Simulation summary

Task: estimate the DFT (PBEsol) result for the band of the bend of OH bonded to Ga (mixed with the wag of OH2 bonded to Ga; the higher in wavenumber of 2 such; 7 modes per cell) on OH/H2O-terminated GaN(0001) (3:1 ratio, all surface Ga atoms capped) (1.0 nm² surface cell) (remark: not checked against measurements; the slab has an unscreened polarization field; rough, from few k-points).
Answer: infrared intensity per cell, sum of the two in-plane polarizations 820 km/mol

Q: What does rev-vdW-DF2 give for the band of the antisymmetric deformation of GeH3 bonded to Ge (2 modes per cell) at the reacting site before the step GeH3* → GeH* + H2(g) (at two bonded surface atoms (Ge-GeH3 and Ge-H)) on otherwise H-terminated Si(110) (1.3 nm² surface cell) (remark: not checked against measurements)?
A: The IR intensity per cell from the dynamic dipole normal to the surface is 1.8 km/mol.

Q: What does r2SCAN+rVV10 give for the band of the free N-H stretch of weakly hydrogen-bonded NH2 bonded to Al and N (one mode per cell) at the reacting site after the step N2H4(g) → N2H3* + H* (at two bonded surface atoms (bare Al and bare N)) on clean AlN(10-10) (1.2 nm² surface cell) (remark: not checked against measurements; the product may have lower forms)?
A: The IR intensity per cell from the dynamic dipole normal to the surface is 6.0 km/mol.

Q: What does r2SCAN+rVV10 give for the band of the bend of OH bonded to Si (the lower in wavenumber of 2 such; one mode per cell) at the reacting site after the step O-HfCl3* + NH3 → O-HfCl2(NH2)* + HCl (earlier: HfCl4 binds at O-H and loses Cl as HCl) on α-cristobalite SiO2(101) with 4.9 single silanols per nm² (1.6 nm² cell) (remark: not checked against measurements; the product may have lower forms; less sure, as it couples to atoms that were held)?
A: The IR intensity per cell from the dynamic dipole normal to the surface is 49 km/mol.

Task: estimate the DFT (PBEsol) result for the band of the bend of OH bonded to two Al (the 3rd highest in wavenumber of 4 such; 4 modes per cell) at the reacting site after the step O-H* + O-MoF5* → (O)2MoF4* + HF (earlier: MoF6 binds at O-H and loses F as HF) on hydroxylated α-Al2O3(0001) surface with 15.3 bridging OH groups per nm² (1.4 nm² surface cell) (remark: not checked against measurements; the product may have lower forms; rough, from few k-points).
Answer: infrared intensity per cell, sum of the two in-plane polarizations 860 km/mol

Task: estimate the DFT (PBEsol) result for the band of the bend of OH bonded to two Hf (the 2nd highest in wavenumber of 4 such; one mode per cell) at the reacting site after the step O-H* + WF6 → O-WF5* + HF on hydroxylated (-111) surface of monoclinic HfO2 with 2.3 terminal OH/nm² and 2.3 bridging OH/nm² (1.3 nm² surface cell) (remark: not checked against measurements; the product may have lower forms; rough, from few k-points).
Answer: infrared intensity per cell, sum of the two in-plane polarizations 210 km/mol

Q: What does r2SCAN+rVV10 give for the band of the Si-Si stretch of SiH3 bonded to Si (mixed with the motion of the slab's own bonds; one mode per cell) at the reacting site after the step SiH4(g) → SiH3* + H* (at the two atoms of one dimer (bare Si and bare Si)) on clean Si0.5Ge0.5(001)-2×1 (2.5 nm² cell) (remark: not checked against measurements; this method's intensities are noisy on Si and Ge, and weak ones by twofold or more; the product may have lower forms)?
A: The IR intensity per cell from the dynamic dipole normal to the surface is 0.2 km/mol.

Task: estimate the DFT (PBEsol) result for the band of the N-H stretch of hydrogen-bonded NH2 bonded to Hf and Si (one mode per cell) at the reacting site after the step N-HfCl3* + NH3 → N-HfCl2(NH2)* + HCl (earlier: HfCl4 binds at N-H and loses Cl as HCl) on β-phase Si3N4 (0001) surface with areal densities of 6.0 NH2/nm² and 6.0 NH/nm² (1.5 nm² surface cell) (remark: not checked against measurements; the product may have lower forms; rough, from few k-points).
Answer: infrared intensity per cell, sum of the two in-plane polarizations 450 km/mol

Q: What does DFT (PBEsol) give for the band of the bend of OH bonded to Zn (mixed with the torsion of OH2 bonded to Zn; 4 modes per cell) on hydroxylated wz-ZnO(10-10) (surface densities in nm⁻²: terminal OH 3.0, bridging OH 3.0, H2O 3.0) (1.3 nm² surface cell) (remark: not checked against measurements; rough, from few k-points)?
A: The infrared intensity per cell, sum of the two in-plane polarizations is 310 km/mol.

Task: estimate the DFT (PBEsol) result for the band of the torsion of CH3 bonded to N (4 modes per cell) at the reacting site after the step Ge-H* + Hf(NEtMe)4 → Ge-Hf(NEtMe)3* + HNEtMe on Ge(100)-(2×1), with one H on each dimer atom (1.3 nm² cell) (remark: not checked against measurements; the product may have lower forms; rough, from few k-points).
Answer: infrared intensity per cell, sum of the two in-plane polarizations 7.9 km/mol

Task: estimate the DFT (PBEsol) result for the band of the wag of OH2 bonded to Zr (mixed with the rock of OH2 bonded to Zr; 3 modes per cell) on hydroxylated (-111) surface of monoclinic ZrO2 with 2.3 terminal OH/nm², 2.3 bridging OH/nm² and 2.3 H2O/nm² (1.3 nm² surface cell) (remark: not checked against measurements).
Answer: IR intensity per cell from the dynamic dipole normal to the surface 170 km/mol

Q: What does r2SCAN+rVV10 give for the band of the O-H stretch of OH bonded to two Zn (the higher in wavenumber of 2 such; one mode per cell) on amorphous InGaZnO4 slab bearing 6.9 OH per square nanometer of surface (1.2 nm² surface cell) (remark: not checked against measurements; one small patch, and a learned potential made the glass)?
A: The IR intensity per cell from the dynamic dipole normal to the surface is 15 km/mol.

Q: What does r2SCAN+rVV10 give for the band of the bend of CH bonded to three C (mixed with the motion of the slab's own bonds; 8 modes per cell) at the reacting site after the step C-H* + MoO2Cl2 → C-MoO2Cl* + HCl on hydrogen-terminated diamond (111) surface with one H on each surface C (0.9 nm² surface cell) (remark: not checked against measurements; the product may have lower forms)?
A: The IR intensity per cell from the dynamic dipole normal to the surface is 2.0 km/mol.

Task: estimate the r2SCAN+rVV10 result for the band of the rock of CH3 bonded to C (mixed with the twist of CH2 bonded to C and S; the higher in wavenumber of 2 such; one mode per cell) at the reacting site after the step EtSH → SEt* + H* (EtSH dissociates at a bond to H) on uncovered (110) face of molybdenum (1.1 nm² surface cell) (remark: not checked against measurements; the product may have lower forms).
Answer: IR intensity per cell from the dynamic dipole normal to the surface 0.4 km/mol